DFT results

Task: estimate the r2SCAN result for the point defect V_In× in In2Ca4N (space group I41/amd) (simulation box of 28 atoms).
Answer: electronic density of states near the Fermi level (within about 0.4 eV) 0.336 states/eV per atom